We ran r2SCAN+rVV10 on the etch step (*Si)2(*SiCl)SnCl + Cl(g) → Sn-Cl-Si, with the radical bridging the two atoms whose bond has parted (Cl• breaking the Sn-Si back bond, from the Sn side; Sn in place of the reacting Si atom) on Si(100)-(2×1), with one Cl on each dimer atom (1.18 nm² cell) (remark: this method missed its lab check on barriers; a barrierless path may exist; its electronic state is in doubt; other bonds change too; semilocal DFT tends to lower or remove radicals' barriers; the saddle may be that of another motion; without the halogen atom's spin-orbit coupling) and found that its energy of the transition state relative to the isolated reactants is -0.26 eV.
We ran rev-vdW-DF2 on the surface reaction RhCl3(ads) + Zn(ads) → RhCl2(ads) + ZnCl(ads) on Rh(111) bearing 15.9 preadsorbed Zn per nm² (lateral cell area: 1.01 nm²) (remark: this method missed its lab check on clean surfaces' barriers; only an estimate, as no saddle converged; a reactant or product has no intact minimum; it binds differently on the clean surface) and found that its change in transition-state energy from the clean surface, with both energies relative to the gas is 4.38 eV.
When 4H-SiC:Mn (P63mc, [Mn] = 3.0×10²¹ cm⁻³, 6.25% of Si sites) (uncharged dopants in a regular array, each on a quasi-cubic site next to 4 carbon atoms, r2SCAN lattice as before doping, 3m symmetry at the dopant, SOC ignored) is calculated with HSE06 on r2SCAN geometries (remark: not checked against measurements; another form is close in energy, and other methods may prefer it), the centroid of the lowest minority-spin Mn d-derived conduction-band level above the VBM is 4.36 eV, the bottom of the lowest Mn d level in the minority-spin channel of the conduction band, relative to the valence band maximum is 3.20 eV, the top of the lowest Mn d level in the minority-spin channel of the conduction band above the valence band maximum is 5.39 eV, the filling of the lowest minority-spin Mn d level in the conduction band is 0.0 % and the Mn weight of the lowest minority-spin Mn d level in the conduction band is 63 %.
When a freestanding 0.41-nm-thick (10-11)-oriented thin film of Si2 V1 (P6222, #180) (9 atomic layers, symmetric Si termination, as-cut d_12 = 0.60 Å to the subsurface Si layer, T = 300 K, I ∥ [1-210], atomic-sphere projection) is calculated with DFT (r2SCAN) (remark: magnetic here, unlike the bulk, perhaps spuriously), the ballistic conductance projected onto layer 7 from the top (Si), normalised to the total is 2.4 %, the ballistic conductance projected onto layer 8 from the top (Si), normalised to the total is 3.2 % and the ballistic conductance projected onto layer 9 from the top (Si), normalised to the total is 2.1 %.
When the reaction O-SiH(NMe2)2* + H2O → O-SiH(NMe2)(OH)* + HNMe2 (co-reactant's ligand exchange; following O-H* + SiH(NMe2)3 → O-SiH(NMe2)2* + HNMe2; the grafted Si is bonded to one O of the surface) on (-111) surface of monoclinic HfO2, hydroxylated with 2.3 terminal and 2.3 bridging OH per nm² (lateral cell size 1.31 nm²) is calculated with HSE06-D3(BJ)//r2SCAN+rVV10 (remark: r2SCAN+rVV10 missed its lab check on barriers; a higher saddle may lie on the way; the barrier may be largely the molecule's release from another site), the E_a (from the adsorbed state) is 0.99 eV and the ΔE‡ relative to separated reactants is -0.31 eV.
When the recoil ejection of Al from the surface of O-modified Al(111) (3.6 O nm⁻² added to the bare surface) (outward kick perpendicular to the surface on the Al atom (6 Al-Al plus 2 Al-O surface bonds, 0.61 Å below the top atom), 0.83 nm² supercell at 0 K, one trajectory after 6.779 eV recoil) is calculated with r2SCAN molecular dynamics, the F_restoring on Al at t = 66.47 fs is 1.40 eV/Å, the F_restoring on Al at t = 83.8 fs is 1.06 eV/Å, the F_restoring on Al at t = 104.8 fs is 0.39 eV/Å and the F_restoring on Al at t = 128.79 fs is 0.25 eV/Å.
When an O atom (neighbours Zn at 1.94 Å (which has 4 O), Ga at 1.95 Å (4 O), Zn at 1.99 Å (4 O), Zn at 2.06 Å (5 O); 3.65 Å from the defect) at interstitial H (charge -1; as H on metal; nearest metals Zn at 1.7 Å, Ga at 1.7 Å, Ga at 2.7 Å, Zn at 2.8 Å and Zn at 3.1 Å) in amorphous Ga-Zn oxide (Ga:Zn = 1:2) is calculated with LAK ΔSCF on r2SCAN geometries (remark: not checked against measurements; a learned potential made the glass; usually not the lowest form at this charge; without the cell's charged background, about 0.2 eV higher per unit of positive charge), the O 1s BE shift vs. mean O BE of the defect-free film is -0.35 eV.
We ran DD-r2SCAN on Be on the Al site neighboring a missing N atom in wurtzite AlN (P63mc, #186) (total spin moment of 1 μB in the +1 charge state and 0 μB in the 0 charge state) (remark: such values missed their lab check) and found that its PL band width W(0 K) for electron capture by the +1 state is 0.58 eV and its full width at half maximum of the emission band at 0 K for hole capture at charge 0 is 0.57 eV.
We ran PBEsol ΔSCF on r2SCAN+rVV10 geometries on a C atom (bonded to 3 H and C; one of 4 alike) of intact adsorbed (di-sec-butylamino)silane on pristine Cu(111) (adsorbed at an areal density of 1.14/nm²) (remark: not checked against measurements; the hole is probably overscreened in this small cell) and found that its core-level C 1s binding-energy shift (relative to C bonded to 3 H and C in gaseous SiH3(NsBu2), a mean over 4 such atoms, after adding the adsorbate-free surface's work function) is -0.38 eV.
When a Mg atom (in C5H5Mg; bonded to 5 C, and to 3 N of the surface) of the adsorbed product of the step N-H* + MgCp2 → N-Mg(C5H5)* + CpH on TiN(111) with a full NH adlayer extending the nitrogen sublattice (adsorbed at an areal density of 1.08/nm²) is calculated with PBEsol ΔSCF on r2SCAN+rVV10 geometries (remark: not checked against measurements; an idealized termination; the product may have lower forms), the core-level Mg 2p3/2 binding-energy shift (relative to Mg bonded to 10 C in gaseous MgCp2, after adding the adsorbate-free surface's work function) is -3.76 eV.
We ran HSE06 + transition-state theory with a kT/h prefactor on a regular O atom near the interface of SiO2 on Si0.5Ge0.5(001) strained to Si (0.5 Å into the amorphous SiO2 from interface 1, total charge +1, reaction: H in a bond of the channel → H on the interface's O) (remark: one path at one site in one model; the reactants have a lower arrangement; not checked against measurements) and found that its log10 of the ZPE-corrected forward rate constant in s⁻¹ at 125 °C is -4.5 and its log10 of the ZPE-corrected forward rate constant in s⁻¹ at 400 °C is 2.8.
When yttrium interstitial in amorphous In2O3 (E_F = E_g/2 above the VBM) is calculated with DD-PBE0 on r2SCAN geometries (remark: not checked against measurements; a learned potential made the glass), the charge state with the lowest formation energy is 3 e.
We ran HISS on C on the Si site neighboring H at an interstitial site in alpha-quartz SiO2 (P3221, #154) (spin state with total moment 0 μB for defect charge +1 and 1 μB for defect charge 0, metastable form of the defect at charge 0) (remark: one charge is never the lowest (negative U); one vibration describes it poorly; such values missed their lab check) and found that its Huang–Rhys factor for lattice relaxation after the charge-state change 0 → +1, evaluated in charge state +1 is 41, its ħω_eff, charge state q = +1, along the +1/0 configuration coordinate is 67 meV, its Huang–Rhys factor for lattice relaxation after the charge-state change +1 → 0, evaluated in charge state 0 is 28, its ħω_eff, charge state q = 0, along the +1/0 configuration coordinate is 70 meV, its PL band width W(0 K) for electron capture by the +1 state is 0.55 eV and its full width at half maximum of the emission band at 0 K for hole capture at charge 0 is 0.83 eV.
We ran LAK on r2SCAN geometries on an O atom (bonded to 1 In, 1 Ga and 1 Zn at 1.81 to 2.08 Å) in a-InGaZnO (In:Ga:Zn = 1:4:1) (defect-free, melt-quenched sample 4) (remark: such values missed their lab check; a learned potential made the glass) and found that its ¹⁷O quadrupolar coupling constant C_Q is 4.85 MHz.
We ran r2SCAN+rVV10 on r2SCAN geometries on iridium interstitial in amorphous Sc2O3 (net charge 0, mean of the cells) (remark: not checked against measurements; a learned potential made the glass) and found that its barrier for 10 Å migration out of its deepest site is 2.13 eV.
When B at an interstitial site neighboring a missing Ru atom in Ru1 Si1 (Pm-3m, #221) is calculated with r2SCAN + defect scattering theory (remark: not checked against measurements), the Δρ_0/c in the dilute limit is 11.3 μΩ cm per at.%.